Calculated properties

r²SCAN predicts that ordered Mg$_{0.5}$Zn$_{0.5}$S$_{0.75}$Te$_{0.25}$ in P3m1, no. 156 (lattice parameters set to Cd$_2$Zn$_2$S$_3$Te values) has a computed bandgap of 0.6 eV. GGA-PBEsol gives aluminum antimonide (AlSb) a computed bandgap of 1.1 eV. In experiments on it, the band gap is 1.6 eV (300 K).